Computed values

Task: estimate the PBEsol + harmonic transition-state theory on rescaled r2SCAN geometries and vibrations result for C hopping between interstitial positions in MoP (molybdenum phosphide) [P-6m2] (in the fastest direction, within the (001) plane) (remark: not checked against measurements; most of the impurity would be trapped at vacancies, so a measured diffusivity would be lower).
Answer: log10 diffusivity (m²/s, T = 100 °C) -23.4, log10 diffusivity (m²/s, T = 400 °C) -15.9, log10 diffusivity (m²/s, T = 800 °C) -12.4, diffusion Ea (local Arrhenius slope, 400 °C) 1.26 eV and log₁₀ of the diffusivity prefactor in m²/s at 400 °C -6.4

Task: estimate the PBEsol + harmonic transition-state theory on rescaled r2SCAN geometries and vibrations result for Ar migration by the interstitial mechanism in TiSi [Pnma] (in the slowest direction, along [001]) (remark: not checked against measurements; the small cell strains the interstitial, raising its energy; the small cell strains the saddle, raising its energy; the barrier for three-dimensional diffusion is at rougher settings; one hop wasn't confirmed by a DFT saddle, so a barrier may be higher; most of the impurity would be trapped at vacancies, so a measured diffusivity would be lower).
Answer: log10 diffusivity (m²/s, T = 100 °C) -33.8, log10 diffusivity (m²/s, T = 400 °C) -21.6, log10 diffusivity (m²/s, T = 800 °C) -16.0, diffusion Ea (local Arrhenius slope, 400 °C) 2.01 eV and log₁₀ of the diffusivity prefactor in m²/s at 400 °C -6.6

Q: What does PBEsol + harmonic transition-state theory on rescaled r2SCAN geometries and vibrations give for He migration by the interstitial mechanism in IrO2 [P42/mnm] (in the slowest direction, within the (001) plane) (remark: not checked against measurements; rough, as the barrier is comparable to kT)?
A: The log10 diffusivity (m²/s, T = 100 °C) is -27.8, the log10 diffusivity (m²/s, T = 400 °C) is -18.4, the log10 diffusivity (m²/s, T = 800 °C) is -14.0, the diffusion Ea (local Arrhenius slope, 400 °C) is 1.56 eV and the log₁₀ of the diffusivity prefactor in m²/s at 400 °C is -6.7.

Q: What does r2SCAN+rVV10 + harmonic transition-state theory on rescaled r2SCAN geometries and vibrations give for F hopping between interstitial positions in VN (vanadium nitride) [P-6m2] (on the way F takes a site of N and pushes that atom out, in the fastest direction, nearly isotropic) (remark: not checked against measurements; a lower path may have been missed; most of the impurity would be trapped at vacancies, so a measured diffusivity would be lower)?
A: The log10 diffusivity (m²/s, T = 100 °C) is -60.6, the log10 diffusivity (m²/s, T = 400 °C) is -36.0, the log10 diffusivity (m²/s, T = 800 °C) is -24.6, the diffusion Ea (local Arrhenius slope, 400 °C) is 4.08 eV and the log₁₀ of the diffusivity prefactor in m²/s at 400 °C is -5.5.

Task: estimate the PBEsol + harmonic transition-state theory on rescaled r2SCAN geometries and vibrations result for an added argon atom in amorphous WN (mean over cells, no tunneling) (remark: not checked against measurements; a most stable site has a host atom moved to another place, and a lower one may have been missed; leaves out a cell with no converged saddle; for H in metallic glasses such barriers are mostly above the measured ones; a learned potential made the glass; may be off by several orders of magnitude).
Answer: log₁₀[D(25 °C)/(m²/s)] -86.0, log₁₀[D(100 °C)/(m²/s)] -70.1 and log₁₀[D(400 °C)/(m²/s)] -42.0

Q: What does r2SCAN + harmonic transition-state theory give for B hopping between interstitial positions in V2N (divanadium nitride) [P-31m] (in the slowest direction, along [001]) (remark: not checked against measurements; the lowest interstitial has a host atom off its site, which may take a high barrier to reach; in the undisturbed crystal it would dissolve less, bind to vacancies more strongly and perhaps move faster; one saddle of the network is mostly a move of host atoms, with an assumed prefactor)?
A: The log10 diffusivity (m²/s, T = 100 °C) is -42.4, the log10 diffusivity (m²/s, T = 400 °C) is -26.3, the log10 diffusivity (m²/s, T = 800 °C) is -18.8, the diffusion Ea (local Arrhenius slope, 400 °C) is 2.68 eV and the log₁₀ of the diffusivity prefactor in m²/s at 400 °C is -6.2.

Q: What does r2SCAN + harmonic transition-state theory give for an extra Cl atom in amorphous Ta50Si20N30 (mean over cells, no tunneling) (remark: not checked against measurements; a site's energy may be too low, if the glass itself settled; a most stable site has a host atom moved to another place, and a lower one may have been missed; mostly host atoms move at a saddle, so the prefactor is poor; a lower path may have been missed; the glass itself settled at a site, which makes this unsure; the chain of hops may not join up in DFT; for H in metallic glasses such barriers are mostly above the measured ones; a learned potential made the glass; may be off by several orders of magnitude)?
A: The log₁₀[D(25 °C)/(m²/s)] is -76.8, the log₁₀[D(100 °C)/(m²/s)] is -62.7 and the log₁₀[D(400 °C)/(m²/s)] is -37.8.

Q: What does r2SCAN+rVV10 + harmonic transition-state theory on rescaled r2SCAN geometries and vibrations give for O hopping between interstitial positions in PtAl2 (platinum dialuminide) [Fm-3m] (remark: not checked against measurements; the lowest interstitial has a host atom off its site, which may take a high barrier to reach; in the undisturbed crystal it would dissolve less, bind to vacancies more strongly and perhaps move faster; reaching this path from the most stable site may cost more)?
A: The log10 diffusivity (m²/s, T = 100 °C) is -19.9, the log10 diffusivity (m²/s, T = 400 °C) is -14.5, the log10 diffusivity (m²/s, T = 800 °C) is -11.9, the diffusion Ea (local Arrhenius slope, 400 °C) is 0.91 eV and the log₁₀ of the diffusivity prefactor in m²/s at 400 °C is -7.7.